DFT results

Formula, Case, Theory, Remark, Segregation energy from the same defect in bulk TiSi2 (negative if bound) [eV]
diffusion of the interstitial O along the coincidence interface of C54 TiSi2(001) with two sheets of graphene, "matched at 1:4 surface cells, rotated by 0.1°, graphene strained by -2.8% and -3.4%, with a the shortest axis and c the longest", RPBE+D4, the same calculation in r2SCAN missed its lab check; an idealized interface; its electronic state is unsure; its dispersion energy is unsure, -2.86
diffusion of the interstitial N along the coherent interface of C54 TiSi2(001) with O-terminated α-quartz SiO2(0001), "surface cells 1:1, twist θ = 0.1°, ε(SiO2) = -2.9% and -3.4%, a < b < c", DFT (r2SCAN), this method missed its lab check; an idealized interface, -2.42
diffusion of the pair of substitutional W and a vacancy on Ti sites along the (011) twin boundary in C54 TiSi2, with a the shortest axis and c the longest, DFT-PBEsol, not checked against measurements, -0.28
diffusion of the interstitial H along the coincidence interface of C54 TiSi2(001) with Ta-terminated WC-type TaN(0001), "surface cells 7:19, twist θ = 4.2°, ε(TaN) = -1.2% and -1.8%, a < b < c", DFT-PBEsol, the same calculation in r2SCAN missed its lab check; an idealized interface; not relaxed in its magnetic state, -0.66
diffusion of the interstitial N along the coincidence interface of C54 TiSi2(001) with Si-terminated 3C-SiC(111), "matched at 3:7 surface cells, rotated by 10.7°, SiC strained by 1.6% and 1%, with a the shortest axis and c the longest", RPBE, the same calculation in r2SCAN missed its lab check; an idealized interface, -2.38